Calculated properties

According to PBE+D3(BJ), neutral interstitial selenium in HfZr3SSe7 (P3m1) (36-atom cell) has a maximum host-atom displacement of 1.143 Å.
At the r²SCAN level, a neutral He interstitial in GeSi3O8 (Cmmm) (24-atom cell) shows a maximum host-atom displacement of 0.254 Å.
According to PBE, a neutral N interstitial in wurtzite GaN (P63mc) (36-atom cell) has a maximum host-atom displacement of 0.658 Å.
According to PBEsol, neutral interstitial oxygen in Ge2N2O (Cmc21) (30-atom cell) has a maximum host-atom displacement of 0.540 Å.
At the PBE+D3(BJ) level, a neutral Nb interstitial in NbSe2 (P63/mmc) (36-atom cell) shows a maximum host-atom displacement of 0.178 Å.
According to r²SCAN, a neutral H interstitial in AlIr (R-3m) (32-atom cell) has a maximum host-atom displacement of 0.060 Å.
At the PBE level, a neutral interstitial hydrogen atom in TiNb2CN2 (P-3m1) (24-atom cell) shows a maximum host-atom displacement of 0.189 Å.
According to rev-vdW-DF2, a neutral missing sulfur atom (site 2 of 3) in MnNiP2S6 (C2) (30-atom cell) has a maximum host-atom displacement of 0.328 Å.